Computed values

formula & case & functional & remark & result \\
\hline
Nb substituted at the Ru position in non-crystalline Ru80P20 & mean across local environments, one per site & PBEsol on r2SCAN geometries & not checked against measurements; a learned potential made the glass & E_f of the substitutional defect relative to bulk Nb and bulk Ru -1.16 eV \\
mono-F-terminated Si(110), one F per top-layer Si & etch step (*Si)(*SiF)SiF2 + Cl(g) → (*Si)SiClF2 + *SiF• (Cl• breaking the Si-Si chain bond; once the site has reacted with 1 F2), 1.25 nm² supercell & r2SCAN+rVV10 & without the halogen atom's spin-orbit coupling & ZPE correction to the reaction energy (separated reactants → product) 0.04 eV \\
hydroxylated (0001) surface of α-Al2O3 with a bridging OH density of 15.3 nm⁻² & reaction O-H* + Ni(iPr-amd)2 → O-Ni(iPr-amd)* + HiPr-amd (first ligand exchange; iPr-amd = N,N'-diisopropylacetamidinato), 1.37 nm² supercell & ωB97M-V//r2SCAN+rVV10 & not checked against measurements & E_ads before reaction (negative = bound) -1.51 eV; reaction energy with both reactants and products at infinite separation -0.27 eV; reaction energy at the most stable site found, from separated reactants to separated products -0.84 eV; reaction energy from separated reactants to adsorbed products, before desorption -1.62 eV; E_des of the gaseous product 1.35 eV \\
gaseous IrCl3 & partial pressure 10 Pa in 100 Pa of N2 & unimolecular rate theory on CCSD(T)//PBE0-D3(BJ) & the same calculation in ωB97M-V missed its lab check on main-group rates; the vapour is mostly oligomers, which may decompose faster; faster routes may be missing; the program warned about an electronic state; spin-orbit coupling is treated only roughly & log10 of the upper limit to the total single-step unimolecular decomposition rate via monomers in s⁻¹ at 100 °C -25.3; log10 of the upper limit to the total single-step unimolecular decomposition rate via monomers in s⁻¹ at 200 °C -15.9; log10 of the upper limit to the total single-step unimolecular decomposition rate via monomers in s⁻¹ at 300 °C -9.9; log10 of the upper limit to the total single-step unimolecular decomposition rate via monomers in s⁻¹ at 400 °C -5.8; temperature at which an upper bound on the total one-step unimolecular decomposition rate by way of monomers reaches 0.01 s⁻¹ 590 °C \\
α-cristobalite SiO2(101) surface with a single-silanol density of 4.9 nm⁻² & reaction O-Ti(C5H5)(NMe2)2* + O3 → O-Ti(NMe2)2(C5H5O3)* (oxidant's insertion; following O-H* + TiCp(NMe2)3 → O-Ti(C5H5)(NMe2)2* + HNMe2; the grafted Ti is bonded to one O of the surface), 1.63 nm² supercell & r2SCAN+rVV10 & - & distance between C and O at the transition state, the shorter of two bonds the reaction forms 1.68 angstrom; distance between C and O at the transition state, the longer of two bonds the reaction forms 2.69 angstrom; lower bound on ν_imag at the transition state 269 cm^-1 \\
a single Co adatom on Cu(110) under 1.5% of biaxial compression & - & transition-state theory on r2SCAN+rVV10 & not checked against measurements & jump rate per path in the next-easiest direction after the easiest at 25 °C 2.5e-12 s⁻¹; jump rate per path in the next-easiest direction after the easiest at 100 °C 1.9e-07 s⁻¹; jump rate per path in the next-easiest direction after the easiest at 250 °C 0.068 s⁻¹; jump rate per path in the next-easiest direction after the easiest at 400 °C 82 s⁻¹ \\
C2H4* → CH2CH* + H* on Al/Ru-terminated RuAl(110) & - & RPBE//rev-vdW-DF2 & - & activation barrier relative to the adsorbed reactant 0.31 eV; transition-state energy relative to the gas-phase reactant -0.33 eV \\
alpha-GaN & Cd-for-Ga substitution adjacent to a Cd-for-Ga substitution, μ_tot(q = +1) = 3 μB, μ_tot(q = 0) = 2 μB & DFT-HSE06 & the spin is unsure; from an extrapolated curve; such values missed their lab check & E(q = +1, Req of q = 0) − E(q = +1, Req of q = +1) 0.30 eV; Huang–Rhys S of the final charge state +1 after a vertical transition at the geometry of charge state 0 7.0 \\
N2H4* → 2 NH2* on CO-precovered Ru(0001) (9.8 CO/nm²) & supercell area of 1.02 nm² & rev-vdW-DF2 & not checked against measurements & energy of reaction with all species adsorbed separately -1.09 eV \\
CH3CH2O on Mo(110) with 5.3 preadsorbed I atoms per nm² & supercell area of 1.12 nm² & rev-vdW-DF2 & the layer rearranges into a higher form than its reference, and a lower one may exist & net atoms-in-molecules (AIM) charge of the adsorbate -0.63 e; adsorption-induced work function change -0.31 eV; highest harmonic vibrational frequency of the adsorbate 3036 cm^-1 \\
a-InZnO (In:Zn = 1:1) & O atom (bonded to 3 In and 1 Zn; 3.92 Å from the defect) at interstitial H (charge +1; as a hydroxyl; nearest metals Zn at 2.2 Å, In at 2.6 Å, In at 2.7 Å, In at 2.7 Å and In at 2.9 Å) & HSE06 on r2SCAN geometries & such values missed their lab check; a learned potential made the glass & ¹⁷O quadrupole coupling constant (C_Q) -1.71 MHz \\
amorphous multicomponent oxide with In, Ga and Zn cations in a mole ratio of 4:2:3 & O atom (bonded to 2 In, 1 Ga and 1 Zn; 3.08 Å from the defect) at an O vacancy (charge 0; the missing O was bonded to 1 In, 1 Ga and 2 Zn; nearest metals Ga at 1.5 Å, Zn at 1.7 Å, Zn at 2.1 Å, In at 2.4 Å and Zn at 3.4 Å) & DFT-r2SCAN & such values missed their lab check; a learned potential made the glass; the sign means little, as η is near 1 & ¹⁷O quadrupole coupling constant (C_Q) 2.26 MHz; EFG asymmetry parameter η 0.90 \\
a-GaZnO (Ga:Zn = 2:1) & Ga atom (with a share of the trapped electrons; neighbours O at 1.85 and 1.95 Å; nearest metal Zn at 2.43 Å; 3.57 Å from the defect) at interstitial H (charge -1; as a hydroxyl; nearest metals Ga at 2.4 Å, Zn at 2.4 Å, Zn at 2.5 Å, Ga at 3.0 Å and Ga at 3.4 Å) & DFT-r2SCAN & a learned potential made the glass; metals trap two of the electrons; includes a lasting rearrangement of the glass & increase in s-electron count within the atomic sphere relative to the same atom without the defect 0.25 \\
zinc-blende ZnS(110), with one H2S for each top Zn, a third of them split into SH and H & band of the wag of SH2 bonded to Zn (the lower in wavenumber of 2 such; 2 modes per cell) at the reacting site before the step S-H* + SiMe3(NMe2) → S-SiMe3* + HNMe2, 1.2 nm² cell & r2SCAN+rVV10 & - & ν̃_harm of the band's lowest-wavenumber component 520 cm^-1; maximum harmonic wavenumber among the band's modes 526 cm^-1 \\
rutile TiO2, clean (110) surface & ordered monolayer of the thiol C2H6S (R-SH → RS* + H*, R = ethyl, H* on a surface anion), coverage 5.23 molecules nm⁻², 2 per surface cell & optB88-vdW on rev-vdW-DF2 geometries & this kind of calculation missed its lab check; sensitive to the slab's thickness; such changes were mostly too negative; not every molecule is bonded to the surface; protons moved, so the layer isn't quite the equation's product & coating-induced work function change Δφ from the vacuum level shift under flat-band conditions -0.32 eV \\
Pt substituted at the W position in non-crystalline Ni55W45 & mean across local environments, one per site & DFT-r2SCAN & not checked against measurements; a learned potential made the glass; only 1 site gave a value; sites were chosen for an easy hop of the host's atom & energy gained on bringing a W vacancy from far away to a neighbouring site 0.21 eV; vacancy exchange barrier with a neighboring W vacancy 0.50 eV \\